Calculated properties

Formula	Space group	Functional	Remark	Incompressibility [GPa]
V2LaSi2C	P4/mmm, No. 123	hybrid DFT (HSE06)	-	163
TaLuO4	Cmcm, No. 63	DFT (PBEsol)	-	68
ZrHfEu2P4	P2/m, No. 10	DFT (r2SCAN)	not the ground state	89
RuNbAs	F-43m, No. 216	DFT (r2SCAN)	-	198
GaIn2Ag	Cm, No. 8	PET-OMAD-S (machine-learned potential)	-	55
TaYGe	P4/nmm, No. 129	PET-OMat-S (machine-learned potential)	-	98
CaPtCu4	P-6m2	DFT (PBEsol)	-	124
ordered TaAs0.5P0.5	R3m, No. 160	DFT (PBEsol)	-	190
GaHg2CuS4	I-4, No. 82	DFT (r2SCAN)	-	70
HgCd2MgTe4	Amm2, No. 38	DFT (PBEsol)	-	40
MoRuHg	I4mm	DFT (PBEsol)	-	174
Ta5Mo	P4/mmm	MACE-MPA-0 (machine-learned potential)	-	219
Mg4SrS2O3	Cm, No. 8	DFT (PBEsol)	-	71
Na2HfF6	P-31m	PET-MAD-S 1.6 (machine-learned potential)	-	49
Lu2SSeH2	P-3m1, No. 164	MACE-MPA-0+D3(BJ) (machine-learned potential)	-	99
Ti2GeAsTe2	P-4m2, No. 115	rVV10	-	48
VTa2	I4/mmm, No. 139	PET-OMAD-S (machine-learned potential)	-	174
ScLuS2F2	Imma, No. 74	SevenNet-0+D3(BJ) (machine-learned potential)	-	120
Ta3WZr2	R-3m, No. 166	hybrid DFT (HSE06)	-	174
Ru3Sc2Ta	P4/mmm, No. 123	DFT (PBEsol)	-	189
VNb3Si2C2	P3m1, No. 156	DFT (PBEsol)	-	219
AgZnSrBa	F-43m, No. 216	HISS	-	23
CoRu7	Fm-3m, No. 225	DFT (PBEsol)	-	333
Pt4LaCa	F-43m, No. 216	MACE-MPA-0 (machine-learned potential)	-	131
Y2SnN	R-3m	SevenNet-l3i5 (machine-learned potential)	-	104
In4AuPd2	C2/m, No. 12	DFT (PBEsol)	-	92
BaAg2Ga	R-3m	DFT (PBEsol)	-	46
CsRb2BiF6	R3	DFT (PBEsol)	-	23
VSeTe	C2/m, No. 12	PET-OMat-S (machine-learned potential)	doubtful: it relaxed to a cell whose proportions differ from the given one's by over 8%	10
Pb2RbCsSTe2	Cm, No. 8	DFT (PBEsol)	-	14
CdAuNiSr	R3m, No. 160	DFT (PBEsol)	-	53
SnBi2CaO6	R3, No. 146	DFT (PBEsol)	-	93